Calculated properties

When Mg6AlBi (space group Amm2) is calculated with DFT-r2SCAN, the shortest Mg–Mg bond length is 3.06 Å, the dNN(Mg–Al) is 3.13 Å and the dNN(Mg–Bi) is 3.16 Å.
When AsLa₄P₂Te (space group P2/m, monoclinic) is calculated with r2SCAN+rVV10, the dNN(La–P) is 2.97 Å, the dNN(La–As) is 3.11 Å and the dNN(La–Te) is 3.20 Å.
We ran DFT-r2SCAN on BaIn₂MgRu (space group P4/mmm, tetragonal) and found that its dNN(Mg–Ru) is 2.56 Å, its dNN(Ru–In) is 2.60 Å and its dNN(Ba–In) is 3.64 Å.
When CaLa₂MgRu (space group P4/mmm, tetragonal) is calculated with DFT-r2SCAN, the dNN(La–Ru) is 2.70 Å, the dNN(Mg–Ru) is 2.77 Å and the dNN(Ca–Mg) is 3.82 Å.
We ran DFT-r2SCAN on F₆KTl₃ (space group P2₁/c, monoclinic) and found that its dNN(Tl–F) is 2.17 Å and its dNN(K–F) is 2.60 Å.
When GeNi₂P (space group Pbcm, orthorhombic) is calculated with DFT-r2SCAN, the dNN(Ni–P) is 2.26 Å and the dNN(Ni–Ge) is 2.42 Å.
When GdO₆PaRa₂ (space group Fm3̄m, cubic) is calculated with DFT-r2SCAN, the dNN(Pa–O) is 2.18 Å, the dNN(Gd–O) is 2.29 Å and the dNN(Ra–O) is 3.16 Å.
When C₈H₁₂ClNO₆ (space group P1̄, triclinic) is calculated with r2SCAN+rVV10, the dNN(H–O) is 0.98 Å, the dNN(H–N) is 1.02 Å, the dNN(C–H) is 1.08 Å, the dNN(C–O) is 1.36 Å, the shortest C–C bond length is 1.38 Å and the dNN(O–Cl) is 1.44 Å.